First-principles data

## CsScS2 in R3m, neutral S vacancy (site 2 of 2), 28-atom cell
r2SCAN results
mean outward shift of the defect site's first shell of neighbours: 0.197 Å
largest shift of a host atom: 0.198 Å

## K2PdSe2 in Immm, neutral Se-on-Pd antisite, 35-atom cell
HSE06 results
mean outward shift of the defect site's first shell of neighbours: 0.174 Å
largest shift of a host atom: 0.176 Å

## Zr8C4N3O in R-3m, neutral Zr-site vacancy (next to 3 C and 3 N), 32-atom cell
r2SCAN results
mean outward shift of the defect site's first shell of neighbours: 0.109 Å
largest shift of a host atom: 0.132 Å

## Nb12Pd3In in Pmmm, neutral Pd-site vacancy (site 2 of 2), 32-atom cell
r2SCAN results
mean outward shift of the defect site's first shell of neighbours: -0.048 Å
largest shift of a host atom: 0.094 Å

## NbVO5 in C2, neutral vanadium-on-Nb antisite, 28-atom cell
PBEsol results
mean outward shift of the defect site's first shell of neighbours: -0.076 Å
largest shift of a host atom: 0.191 Å

## ordered In0.125Ga0.875P in Amm2, neutral Ga-site vacancy (site 4 of 4), 32-atom cell
PBEsol results
mean outward shift of the defect site's first shell of neighbours: -0.217 Å
largest shift of a host atom: 0.318 Å

## Co2Cu2Al3 in I4mm, neutral Cu-on-Al antisite (next to 5 Al, 5 Co and 4 Cu), 35-atom cell
PBEsol results
mean outward shift of the defect site's first shell of neighbours: -0.008 Å
largest shift of a host atom: 0.069 Å

## Ag12Ga3Sn in P4/mmm, neutral Ag-on-Ga antisite (site 1 of 2), 32-atom cell
r2SCAN results
mean outward shift of the defect site's first shell of neighbours: 0.016 Å
largest shift of a host atom: 0.035 Å

## BaMnFeAs2 in I-4m2, neutral Fe-site vacancy, 25-atom cell
r2SCAN results
mean outward shift of the defect site's first shell of neighbours: 0.034 Å
largest shift of a host atom: 0.106 Å

## Zr6FeAl2 in P-62m, neutral Al-site vacancy, 27-atom cell
r2SCAN results
mean outward shift of the defect site's first shell of neighbours: -0.038 Å
largest shift of a host atom: 0.275 Å

## W3ReS4Se4 in Pmm2, neutral S-site vacancy (next to 1 Re and 2 W), 24-atom cell
r2SCAN+rVV10 results
mean outward shift of the defect site's first shell of neighbours: 0.058 Å
largest shift of a host atom: 0.187 Å

## Cs3GeF7 in P4/mbm, neutral Cs-site vacancy (10-fold site), 44-atom cell
r2SCAN results
mean outward shift of the defect site's first shell of neighbours: 0.126 Å
largest shift of a host atom: 0.356 Å